Computed values

formula & system & theory & remark & result \\
\hline
amorphous In-Ga-Zn-O (In:Ga:Zn = 3:2:1) & O atom (bonded to 2 In and 1 Ga; 3.13 Å from the defect) at an O vacancy (charge 0; the missing O was bonded to 2 In and 1 Ga; nearest metals In at 1.5 Å, In at 1.8 Å, Ga at 2.2 Å, In at 3.6 Å and Ga at 3.7 Å) & r2SCAN meta-GGA & such values missed their lab check; a learned potential made the glass; the structure isn't a minimum in HSE06 & nuclear quadrupole coupling constant C_Q of ¹⁷O 5.41 MHz; asymmetry parameter η of the electric field gradient tensor 0.16 \\
amorphous In-Ga-Zn-O (In:Ga:Zn = 2:1:3) & O atom (bonded to 3 In and 1 Zn; 3.79 Å from the defect) at interstitial H (charge +1; as a hydroxyl; nearest metals Zn at 2.3 Å, Ga at 2.5 Å, Ga at 2.6 Å, In at 2.6 Å and In at 2.9 Å) & LAK on r2SCAN geometries & such values missed their lab check; a learned potential made the glass & nuclear quadrupole coupling constant C_Q of ¹⁷O 2.06 MHz \\